Within HISS, near-interfacial H_i defect in an a-HfO$_2$/a-Al$_2$O$_3$ stack (within amorphous HfO$_2$, 2.7 Å off interface 1, attached to 1 O in charge state q = +1, to 2 Hf in charge state q = -1) (remark: one site in one model; a metastable level in HSE06; the H stays a proton, with its electrons on the stack's own atoms; the same calculation in HSE06 missed its lab check) is found to have a transition level above valence band of amorphous HfO2 (0/-1) of 2.71 eV.
Be on Al's site in Al2SbAs (space group P-4m2) (an ordered alloy) was studied in DD-RSH-CAM (remark: this method missed its lab check), where its highest stable charge equals 0.00 e and its lowest stable charge equals -1 e.
Within transition-state theory with Eckart tunneling on ωB97M-V//ωB97X-D3(BJ), the gas-phase ligand exchange Al(CH3)2Cl + BCl3 → Al(CH3)Cl2 + BCl2CH3 (remark: not checked against measurements) is found to have a log10 of the reaction probability per collision (100 °C, high-pressure limit) of -7.5, a log10 of the reaction probability per collision (200 °C, high-pressure limit) of -7.1, a log10 of the reaction probability per collision (300 °C, high-pressure limit) of -6.9 and a log10 of the reaction probability per collision (400 °C, high-pressure limit) of -6.6.
Within r2SCAN ΔSCF on r2SCAN+rVV10 geometries, an O atom (in C11H10Co2O5; bonded to C, and to Co of the surface; one of 3 alike) of the adsorbed product of the step CCTBA → CO* + C11H10Co2O5* (CCTBA dissociates at its Co-C bond) on bare Co(0001) (coverage 1.19 per nm²) (remark: its lab check passed, but had no case like this; the product may have lower forms) is found to have a core-level O 1s binding energy (from the Fermi level, calibrated to one measured line) of 531.08 eV.
Within CCSD(T)//ωB97X-D3(BJ), the gas-phase ion-pair formation e⁻ + LaCl3(OMe2) → LaCl2(OMe2)⁺ + Cl⁻ + e⁻ (remark: not checked against measurements) is found to have a thermochemical threshold energy at 0 K of 7.06 eV.
the gas-phase protolysis SiH(N(CH3)2)3 + HCOOH → Si(N(CH3)2)3(OCHO) + H2 was studied in ωB97M-V//ωB97X-D3(BJ) (remark: this method missed its lab check on activation energies), where its activation enthalpy at 298 K (from separated reactants, singlet path) equals 105.2 kJ/mol.
Ca on Zr's site next to Si on Zr's site in monoclinic ZrO2 (space group P21/c) (charge -1, spin 1/2, about C1 symmetry, nucleus: Zr with 7 O at 2.07 to 2.26 Å, 2.26 Å from the atom with the most spin) was studied in HSE (remark: this charge is never the stable one), where its quadrupole coupling eQVzz/h of ⁹¹Zr equals -34.6 MHz, its field-gradient asymmetry η equals 0.19, its net spin on the atom (in its Voronoi cell) equals -0.016 electrons, its net s spin on the atom (in its PAW sphere) equals -0.002 electrons, its net p spin on the atom (in its PAW sphere) equals -0.001 electrons and its net d spin on the atom (in its PAW sphere) equals -0.011 electrons.
H elimination from adsorbed cyclo[CH$_2$CH$_2$CH$_2$CH$_2$CH$_2$] to cyclo[CH$_2$CH$_2$CH$_2$CH$_2$CH]* and H* on the η2-CuAl(001) surface terminated by both Al and Cu (axes b < c < a) was studied in r2SCAN+rVV10//rev-vdW-DF2 (remark: the same calculation in rev-vdW-DF2 missed its lab check), where its activation barrier from the adsorbed reactant equals 1.27 eV and its energy of the transition state relative to the gas-phase reactant equals 0.85 eV.
Within r2SCAN+rVV10//rev-vdW-DF2, the reaction Ir(CH2CHCH2)3* + H* → Ir(CH2CHCH2)2* + CH3CHCH2* on Ir(100) (remark: the same calculation in rev-vdW-DF2 missed its lab check; only an estimate, as no saddle converged) is found to have an activation barrier from the separately adsorbed reactants of 0.45 eV.
Within harmonic transition-state theory on optB88-vdW//rev-vdW-DF2, the reaction Mo((CH3)3CN)2(N(CH3)2)2* → Mo((CH3)3CN)(N(CH3)2)2* + (CH3)3CN* on Mo(321) precovered with 5.4 CH3 per nm² (1.67 nm² cell) (remark: the same calculation in rev-vdW-DF2 missed its lab check on clean surfaces' barriers; the layer rearranges into a higher form than its reference, and a lower one may exist; an adsorbed state may be short-lived; the barrier may be far too high, as the path may not begin at the reactant's lowest pose; the search may have missed a lower arrangement of the layer; no saddle was found on the path; may be too fast, as any rise to the separated fragments isn't counted) is found to have a log10 of the forward rate constant in s⁻¹ (200 °C) of 4.7, a log10 of the forward rate constant in s⁻¹ (300 °C) of 6.0 and a log10 of the forward rate constant in s⁻¹ (400 °C) of 7.0.
An In atom (bonded to 5 O at 2.07 to 2.25 Å) in amorphous InGaZnO_x (In/Ga/Zn molar ratio 5/1/3) (sample 6, generated by quenching, no defect introduced) was studied in HSE06 on r2SCAN geometries (remark: such values missed their lab check, which had only other elements; a learned potential made the glass), where its quadrupole coupling C_Q of ¹¹⁵In equals -127 MHz.
Within PBEsol ΔSCF on r2SCAN+rVV10 geometries, a Cl atom (bonded to Zr; accepting an H bond from O; one of 4 alike) of intact adsorbed ZrCl4 on AlN(0001) with 75% OH and 25% H$_2$O on the top-layer Al sites (surface coverage 1.00 nm⁻²) (remark: not checked against measurements; the slab has an unscreened polarization field; the surface is metastable, as it has a lower form; partly dissociated, with a bond stretched by over 18%; a bond of the surface opens) is found to have a core-level Cl 2p3/2 binding-energy shift (relative to Cl bonded to Zr in gaseous ZrCl4) of -3.22 eV.
Within r2SCAN+rVV10, Co_n (n = 3) on an α-cristobalite SiO$_2$(101) slab with 4.9 surface Si-H bonds per nm² (most stable structure located, not reacted with the substrate) (remark: this method missed its lab check; rests on an intact structure that is metastable against reacting with the surface; the flat form may be barely stable, or a saddle) is found to have a binding energy per atom against isolated adatoms (positive if bound) of 1.61 eV, an energy to detach one atom as an isolated adatom of 2.50 eV and a binding energy per atom against free atoms (positive if bound) of 2.04 eV.
Within HSE, Gd$_{\mathrm{Si}}$ in α-trisilicon tetranitride (space group P31c) (at the 6c position, 4 × N at ⟨d⟩ = 1.74 Å, Δμ = 0 for every species exchanged, relative to its elemental phase) (remark: an unsure finite-size correction; the guest's 4f shell is frozen; not checked against measurements) is found to have a formation energy with Fermi level at valence band top (charge -5) of 28.66 eV.
Ge–Si oxidation by HO$_2$⁻(aq) in SiGe modeled as the GeH$_2$F-SiH$_3$ cluster (extra explicit H2O: 3, etchant: 1 mol/L, reaction type: multistep oxidation) was studied in LC-ωPBE-D3(BJ)/SMD//B3LYP-D4 (remark: this method missed its lab check; the vibrations don't confirm a saddle), where its Gibbs energy of the second transition state relative to the separated reactants (Si-O forms and Ge-O breaks, 25 °C) equals 21.1 kJ/mol.
Within DD-PBE0 on r2SCAN geometries, interstitially incorporated Co in amorphous Zn$_2$SiO$_4$ (charge q = -1, E$_F$ − E$_{VBM}$ = E$_g$/2, mean of the per-cell minimum-energy sites) (remark: not checked against measurements; a learned potential made the glass) is found to have a solution energy (against a free Co atom) of 0.12 eV.
C-doped tetragonal (P42/nmc) ZrO$_2$ with C on 1.56% of anion sites and charge-compensating O vacancies on 1.56% of O sites (Zr$_{32}$CO$_{62}$ supercell, cell shape and volume relaxed to zero stress) was studied in HSE (remark: not checked against measurements), where its mean optical permittivity equals 4.86.
Within ωB97M-V/SMD//B3LYP-D4, H$_3$O⁺-assisted cleavage of the W–O bond by HF in water for the WO$_2$(OH)-OWO$_2$OH cluster model of WO$_3$ (reactants plus 3 explicit H2O, preformed etchant complex conc. 1 M, incoming group attaches to the metal first) (remark: this method missed its lab check; rough, as its top isn't a saddle; the metal has fewer neighbors than in many solids, so may react far more easily than its film; the metal may hold too few waters; ωB97M-V's barriers on metals are below measured ones; forms with a further bridge, which can be much lower, were left out) is found to have a gas-phase electronic part of the Gibbs energy barrier at 25 °C of 65.2 kJ/mol, a continuum solvation part of the Gibbs energy barrier at 25 °C of -11.2 kJ/mol, a zero-point part of the Gibbs energy barrier at 25 °C of -3.4 kJ/mol, a thermal enthalpy part of the Gibbs energy barrier at 25 °C of -0.5 kJ/mol and an entropic (-TΔS) part of the Gibbs energy barrier at 25 °C of -0.7 kJ/mol.
The reaction Si-CH3 + HBr → Si-Br + CH4 of one molecule with one Si-CH3 bond in organosilicate glass (SiCOH) with one methyl group to each Si (modelled as Si22C22O33H66) (at the bond with the lowest transition state found) was studied in PBE0-D3(BJ) on r2SCAN+rVV10 geometries (remark: barely checked against measurements; the glass is a bond-switching model; probably about 0.2 eV too low, to judge by coupled cluster on molecules), where its activation barrier (from the molecule's lowest state beside the bond) equals 1.38 eV.
a free-standing (100) film of 4 cation layers cut from polar orthorhombic (Pca21) HfO2 (polar axis c, with 2 H2O taken up on each face per 25 Å² cell) was studied in r2SCAN on r2SCAN+rVV10 geometries (remark: the same calculation in r2SCAN+rVV10 missed its lab check), where its surface energy (mean of both faces, relative to the crystal and free H2O at 0 K) equals -0.10 J/m2.
The V$_{\mathrm{Ga}}$-Sn$_{\mathrm{Ga}}$ complex in monoclinic indium gallium zinc oxide (space group P2/m) (ordered cation arrangement, net magnetization 1 μB (q = -1), 0 μB (q = -2)) was studied in r²SCAN (remark: one charge is never the lowest (negative U); such energies were too low in their lab check), where its vertical emission energy if radiative (electron capture at charge -1) equals 0.63 eV, its vertical photoionization energy (electron release from charge -2) equals 1.47 eV, its vertical emission energy if radiative (hole capture at charge -2) equals 0.32 eV and its vertical photoionization energy (hole release from charge -1) equals 1.17 eV.
Within PBEsol on r2SCAN geometries, K on Al's site in ScAl (space group Pm-3m) (rich limits set by the pure elements or spontaneous vacancies, ignoring other compounds) (remark: not checked against measurements) is found to have a solution energy (Sc-rich, K from bulk K) of 3.43 eV and a solution energy (Al-rich, K from bulk K) of 4.36 eV.
MoF$_5$ at Si-terminated MoSi$_2$(112) (tetragonal polymorph) precovered by 6.5 CH$_3$ per nm² (cell cross-section 1.24 nm^2) was studied in r2SCAN+rVV10//rev-vdW-DF2 (remark: the layer has a lower arrangement that the search missed; may include a further rebuilding of the surface; a rough estimate, and no saddle), where its energy to press the molecule through the layer, relative to the gas equals -0.18 eV.
Within r²SCAN, an O atom (bonded to 4 Zn at 1.89 to 2.02 Å) in amorphous InZnO_x (In/Zn = 1/3) (sample 6, generated by quenching, no defect introduced) (remark: such values missed their lab check; a learned potential made the glass) is found to have a quadrupole coupling C_Q of ¹⁷O of -2.61 MHz and a field-gradient asymmetry η of 0.36.